Calculated properties

Crystal  Case  Method  Remark  Quadrupole coupling C_Q of ¹¹⁵In [MHz]
amorphous In-Ga oxide (In:Ga = 1:5)  In atom (bonded to 6 O; 3.65 Å from the defect) at an O vacancy holding two H (charge 0; as two H on metals; the missing O was bonded to 1 In and 3 Ga; nearest metals Ga at 2.1 Å, Ga at 2.1 Å, In at 2.3 Å, Ga at 2.8 Å and In at 3.5 Å)  HSE06 on r2SCAN geometries  such values missed their lab check, which had only other elements; a learned potential made the glass  191
low-density amorphous structure of InGaZnO₄ at 5.53 grams per cubic centimetre  In atom (bonded to 5 O at 2.07 to 2.39 Å), undefected host, quenched structure no. 5  HSE06 on r2SCAN geometries  such values missed their lab check, which had only other elements; a learned potential made the glass; the sign means little, as η is near 1  200
non-crystalline In–Ga–Zn oxide with [In]:[Ga]:[Zn] = 4:2:3  In atom (bonded to 5 O at 2.05 to 2.25 Å) (the lower in coupling of 2 such), undefected host, quenched structure no. 6  LAK on r2SCAN geometries  such values missed their lab check, which had only other elements; a learned potential made the glass  136
amorphous InGaO_x (In/Ga = 1/1)  In atom (bonded to 5 O; 3.80 Å from the defect) at an O vacancy holding one H (charge +1; as H on metal; the missing O was bonded to 1 In and 3 Ga; nearest metals Ga at 1.8 Å, In at 2.0 Å, Ga at 2.5 Å, Ga at 2.7 Å and Ga at 3.0 Å)  LAK on r2SCAN geometries  such values missed their lab check, which had only other elements; a learned potential made the glass  -299